First-principles data

When SrF₂ (111) (Fm3̄m)/RbHoSe₂ (0001) (R3̄m) is calculated with r2SCAN+rVV10 with HSE06 band edges (remark: 4f levels left out), the hole barrier from SrF₂ into RbHoSe₂ is -6.63 eV and the electron barrier from RbHoSe₂ into SrF₂ is -0.119 eV.

When GaS (0001) (P6₃/mmc)/InS (101) (Pnnm) is calculated with r2SCAN+rVV10 with HSE06 band edges, the hole barrier from GaS into InS is -0.563 eV and the electron barrier from InS into GaS is -0.173 eV.

We ran r2SCAN+rVV10 with HSE06 band edges on YAlO₃ (001) (Pnma)/Gd₃GaO₆ (110) (Cmc2₁) (remark: 4f levels left out) and found that its hole barrier from YAlO₃ into Gd₃GaO₆ is -0.117 eV and its electron barrier from Gd₃GaO₆ into YAlO₃ is 1.91 eV.

We ran r2SCAN+rVV10 with HSE06 band edges on CuBr (110) (F4̄3m)/CuAlSe₂ (101) (I4̄2d), coincidence cell 2 and found that its hole barrier from CuBr into CuAlSe₂ is -0.201 eV and its electron barrier from CuAlSe₂ into CuBr is -0.323 eV.